[DFT-HSE06] MgSn(AsO4)2 [C2/m]: calculated band gap = 3.68 eV
[r2SCAN+U] MnFe(PO4)2 [Pmc21]: calculated band gap = 1.49 eV
[DFT-HSE06] Cu2P2O7 [Fdd2]: calculated band gap = 4.11 eV
[r2SCAN+U] strontium nickel oxide Sr3NiO4 [Immm]: calculated band gap = 2.79 eV